Simulation summary

crystal & symmetry & case & theory & remark & result \\
\hline
CuHgSI & Pna21 & (100) surface, 10.6 Å film & DFT (PBEsol) & - & electron affinity 4.13 eV \\
W₂Au₁₀ZnPd₃ & Amm2 & - & r2SCAN meta-GGA & - & electronic density of states near the Fermi level (within about 0.4 eV) 0.625 states/eV per atom; mixing enthalpy with respect to Fmmm WAu₅Pd₂ and Fmmm WAu₅Zn₂ -8.570 meV/atom \\
BaFe2Si2 & I4/mmm & (101) surface, 3.8 Å film & HISS & doubtful & spin polarisation in the vicinity of the Fermi level 52.50 % \\
ordered W₀.₅Mo₀.₅S₁.₂₅Te₀.₇₅ & P3m1 & Sb(Te) center (site 3 of 3), 1 in 9 & SevenNet-l3i5+D3(BJ) (machine-learned potential) & - & ΔE_sub 0.19 eV \\